Task: estimate the r²SCAN+rVV10 result for the reaction AsH2C(CH3)3(g) → AsHC(CH3)3* + H* (dissociative adsorption) at two top atoms that face each other across a trough (bare Si and bare Si) on otherwise hydrogen-terminated Si(110) surface (1.25 nm² simulation cell).
Answer: new As-Si bond length in the product 2.40 Å and new H-Si bond length in the product 1.49 Å